First-principles data

compound, symmetry, functional, result
Cs4Pa3Si4O17, C2/m, DFT (r2SCAN), principal EFG component V_zz at the Si site 1.98 ×10²¹ V/m²; EFG asymmetry parameter η at the Si site 0.22
Rb2CdPuS4, "P2/m, No. 10", r²SCAN+rVV10, m_e* along b 3.0 m₀; m_e* at 11° from a 3.7 m₀; effective mass of electrons at an angle of 11° to the normal of the ab plane 16 m₀
PtF4, "Cmce, No. 64", r²SCAN+rVV10, in-plane electron effective mass 1.7 m₀; electron DOS effective mass 2.3 m₀; 300 K effective density of conduction-band states N_C 8.6e+19 cm⁻³; spacing of the two lowest CBs 1.78 eV; effective hole mass 7.6 m₀; in-plane hole mass 5.1 m₀
ordered KTa0.5Nb0.5O3, "P4mm, No. 99", DFT (r2SCAN), ΔE(VB1–VB2) 0.05 eV
TlBSe3, "Cc, No. 9", DFT (r2SCAN), elastic modulus c46 -3.1 GPa
Sr3Zn, "P4/mmm, No. 123", DFT (r2SCAN), elastic modulus c11 39.4 GPa; elastic modulus c12 2.9 GPa; elastic modulus c13 9.8 GPa; elastic modulus c33 31.6 GPa; elastic modulus c44 10.8 GPa; elastic modulus c66 8.7 GPa
MoPd2Ag, P4/mmm, DFT (r2SCAN), mean net atomic charge of Mo from Bader analysis 0.75 e; mean net atomic charge of Pd from Bader analysis -0.40 e; mean net atomic charge of Ag from Bader analysis 0.04 e
Cs2AuF6, I4/mmm, DFT (r2SCAN), magnetic moment per atom 0.00 μB/atom
Y2Co2Sn2C, "C2/m, No. 12", DFT (r2SCAN), E_f -0.45 eV per atom
Ba2TiS4, "Pnma, No. 62", r²SCAN+rVV10 shifted to the HSE06 gap, zero-frequency electronic refractive index 2.36; ion-clamped dielectric constant 5.55; n(589 nm) 2.52; Δn(λ → ∞) 0.060; optical birefringence at 589 nm 0.073; Abbe value 9.8
Cr2Ni9Zn, "P4/mmm, No. 123", DFT (r2SCAN), N(E_F) 1.06 per eV per atom
Ba2InTe4, "P-1, No. 2", r²SCAN + spin-orbit coupling, valence-band spin splitting 0.00 meV; VB spin-splitting coefficient α 0.00 eV Å; energy separation of the spin-split conduction bands 0.00 meV; conduction-band spin-splitting coefficient α 0.00 eV Å
BiCdSe2Br, "Pnma, No. 62", r²SCAN+rVV10, electron band mass 0.32 m₀
K2TlCrCl8, "P2/m, No. 10", r²SCAN+U+rVV10, m_e* along b 0.54 m₀; conduction-band effective mass at 6° from [101] 1.6 m₀; electron effective mass along [10−1] 10 m₀
NaSi6, "Cmcm, No. 63", DFT (r2SCAN), σ_abs/V for a small spherical nanoparticle in water at λ = 400–700 nm 5.6 μm²/μm³; σ_abs/V for a small spherical nanoparticle in water at λ = 700–1350 nm 9.4 μm²/μm³
Hf2ZrRu3, "P4/mmm, No. 123", DFT (r2SCAN), Hf 5d PDOS at E_F (states/eV/Hf atom) 0.17; Zr 4d PDOS at E_F (states/eV/Zr atom) 0.25; Ru 4d PDOS at E_F (states/eV/Ru atom) 0.12